Simulation summary

At the PBEsol level, the (11-20) AgIn surface in P-6m2 (thickness t = 11.1 Å) shows an average nearest-neighbor distance ⟨dNN⟩ of 2.812 Å, a vertical distance between the film's topmost and bottommost nuclei of 9.834 Å and a shortest interatomic distance of 2.749 Å.